C2H6ClCuN7 [P21/c] by r2SCAN+rVV10 => Cl quadrupolar coupling magnitude 65.4 MHz, highest-frequency Cl NQR line 32.8 MHz
C13H10INO4 [P-1] by r2SCAN+rVV10 => N 2p electron count per atom (filled states) 3.6, occupied N 2p band center relative to the valence band maximum -3.85 eV, I 5p electron count per atom (filled states) 4.9, occupied I 5p band center relative to the valence band maximum -1.48 eV
Hf2PdZr2 [C2/m] by r2SCAN meta-GGA => reflectivity at 450 nm 52 %, reflectivity at 550 nm 55 %, reflectivity at 633 nm 60 %, reflectivity at 650 nm 61 %
Rb3PuO4(OH)2·H2O [P21/c] by r2SCAN+U => spontaneous magnetization 0.054 T
AuO7Y4 [C2/m] by r2SCAN meta-GGA => Au–O nearest-neighbor distance 2.05 Å, Y–O nearest-neighbor distance 2.20 Å
AsCuNi2O6 [R3] by r2SCAN+U => As–O nearest-neighbor distance 1.80 Å, Cu–O nearest-neighbor distance 1.95 Å, Ni–O nearest-neighbor distance 1.99 Å
Nb10C7 [C2/m] by r2SCAN meta-GGA => elastic stiffness C11 432 GPa, elastic stiffness C12 139 GPa, elastic stiffness C13 131 GPa, elastic stiffness C22 422 GPa, elastic stiffness C23 181 GPa, elastic stiffness C33 380 GPa
AsCsTl [C2/m] by r2SCAN+rVV10 => distance to the convex hull 15 meV per atom, E_coh 2.47 eV/atom, ρ_calc 6.13 g/cm3, ΔH_f (incl. SOC) -0.406 eV/atom
Nb2NiTe2Se4 [C2/m] by r2SCAN+rVV10 => free-carrier plasma energy without interband screening 1.95 eV, minimum unscreened plasma energy over polarizations 0.61 eV, lowest plasmon energy 19.34 eV, percentage of solar radiation absorbed by an opaque slab 60 %, luminous transmittance of a 10 nm thick film 40 %, width of the energy range where the principal components of Re ε differ in sign 0.00 eV
LaInWO6 [P-31c] by r2SCAN+SOC => r²SCAN bandgap including SOC 3.09 eV
ScZn2Ga [Cmcm] by r2SCAN meta-GGA => width of the energy range where the principal components of Re ε differ in sign 0.00 eV, mean ε2 over 800–2500 nm (interband only, no Drude term) 41
CaCuH4Rb [P21/m] by r2SCAN meta-GGA => Ca quadrupolar coupling magnitude 1.33 MHz, highest-frequency Ca NQR line 0.283 MHz, electric field gradient V_zz at Cu -2.05 ×10²¹ V/m², asymmetry parameter of the electric field gradient at Cu 0.54, Cu quadrupolar coupling magnitude 10.9 MHz, highest-frequency Cu NQR line 5.71 MHz
O2SbV [C2/m] by r2SCAN+U => width of the energy range where the principal components of Re ε differ in sign 2.85 eV, mean ε2 over 800–2500 nm (interband only, no Drude term) 17
Al2Sn(BO3)2F2 [I41/amd] by r2SCAN meta-GGA => Al 3p electron count per atom (filled states) 0.6, occupied Al 3p band center relative to the valence band maximum -5.59 eV, Sn 5s electron count per atom (filled states) 1.7, occupied Sn 5s band center relative to the valence band maximum -3.24 eV, Sn 5p electron count per atom (filled states) 1.1, occupied Sn 5p band center relative to the valence band maximum -1.96 eV
Cu3Te2S [Cmcm] by r2SCAN meta-GGA => volume-normalized absorption cross section of a small nanosphere in water (400–700 nm) 16 μm²/μm³, volume-normalized absorption cross section of a small nanosphere in water (700–1350 nm) 14 μm²/μm³
ordered CsMg0.5Zn0.5Cl3 [R-3m] by r2SCAN+rVV10 => Cs 5p electron count per atom (filled states) 6.0, occupied Cs 5p band center relative to the valence band maximum -5.74 eV, Zn 3d electron count per atom (filled states) 10, occupied Zn 3d band center relative to the valence band maximum -4.96 eV, Cl 3p electron count per atom (filled states) 5.7, occupied Cl 3p band center relative to the valence band maximum -1.26 eV
C18H28CoF6O6 [P-1] by r2SCAN+rVV10 => T_MFA 0.59 K, θ_CW 0.59 K, magnon bandwidth 0.20 meV
Ba2CuAsP [Cmc21] by r2SCAN+rVV10 => volume-normalized absorption cross section of a small nanosphere in water (400–700 nm) 15 μm²/μm³, volume-normalized absorption cross section of a small nanosphere in water (700–1350 nm) 7.9 μm²/μm³
Cr2Cu3O8 [P-1] by HSE06 hybrid DFT => calculated band gap E_g 1.69 eV
K3(BF4)F2 [Cmc21] by HSE06 hybrid DFT => calculated band gap E_g 7.79 eV
F2K [C2] by HSE06 hybrid DFT => largest unsigned sphere-projected magnetic moment among fluorine sites 0.49 μB
Ba2GaBi5 [I4mm] by r2SCAN+rVV10 => Ba 5d projected DOS at the Fermi level (states/eV per Ba atom) 0.28, Ga 4s projected DOS at the Fermi level (states/eV per Ga atom) 0.077, Ga 4p projected DOS at the Fermi level (states/eV per Ga atom) 0.21, Bi 6s projected DOS at the Fermi level (states/eV per Bi atom) 0.045, Bi 6p projected DOS at the Fermi level (states/eV per Bi atom) 0.52
PSc6Se5 [C2/m] by r2SCAN meta-GGA => average Bader charge of Sc 1.60 e, average Bader charge of P -2.23 e, average Bader charge of Se -1.47 e
AlO6PdSr2 [I4/m] by r2SCAN meta-GGA => free-carrier plasma energy without interband screening 1.92 eV, minimum unscreened plasma energy over polarizations 1.83 eV, lowest plasmon energy 0.92 eV, transparency window width above the plasmon energy 0.00 eV, percentage of solar radiation absorbed by an opaque slab 77 %, luminous transmittance of a 10 nm thick film 69 %